DFT results

Pd2 Ta3 (space group I4/mmm), +2% biaxial strain in the (001) plane, other dimensions held by SevenNet-0 (machine-learned potential) (remark: without LO-TO splitting) => highest Γ-point phonon frequency 157 cm⁻¹
Cu1 Mo7 (space group P4/mmm) by mBEEF => DOS near EF (about ±0.2 eV) 0.887 states/eV per atom
C2 Eu1 (space group I4/mmm), +3% biaxial strain in the (001) plane by PBEsol+U+SOC (remark: doubtful: the result may owe much to the strain of another method's geometry) => DOS near EF (about ±0.2 eV) 0.592 states/eV per atom, largest local magnetic moment (spin contribution) 6.567 μB
Cu2 Mg1 Se1 Si1 Te3 (space group Cm) by DFT (r2SCAN) => length of lattice vector a 8.515 Å, b-axis length 8.529 Å, c 7.133 Å, mass density 5.075 g/cc, ⟨dNN⟩ 2.471 Å, interaxial angle β in the conventional cell 125.9 deg
Ru1 Ti2 Zn1 (space group P4/mmm), -2% uniaxial strain along [001] by hybrid DFT (HSE06) => lowest q = 0 optical phonon frequency ν_opt (minus sign if imaginary) 162.1 cm⁻¹
Ca6PtAg (space group Amm2), +2.25% uniaxial strain along [010], other dimensions held by PET-OMAD-S (machine-learned potential) (remark: without LO-TO splitting) => highest Γ-point phonon frequency 193 cm⁻¹
MgAu5Al (space group P4/mmm) by DFT (r2SCAN) => ρph(300 K) in the ab plane 8.956 μΩ-cm, c-axis resistivity due to electron-phonon scattering at 300 K 7.675 μΩ-cm, electron-phonon mass enhancement parameter λ 0.414, 300 K electron mean free path 12.64 nm
BaMg2PAs (space group P3m1) by WC => volume per atom 26 Å^3/atom
Br1 I1 O2 Sc2 (space group C2/m) by rVV10 => volume per atom 22 Å^3/atom
Cd3 Pt2 (space group P-3m1) by DFT (r2SCAN) (remark: without LO-TO splitting) => highest Γ-point phonon frequency 175 cm⁻¹
chalcopyrite AgTlSe2 (space group I-42d) by DFT (r2SCAN) => lowest q = 0 optical phonon frequency ν_opt (minus sign if imaginary) 23.90 cm⁻¹
Ag2 Ba1 S2 Se2 Sn1 (space group C2), -1% biaxial strain in the (001) plane by PET-OMat-S+D3(BJ) (machine-learned potential) (remark: without LO-TO splitting) => highest Γ-point phonon frequency 328 cm⁻¹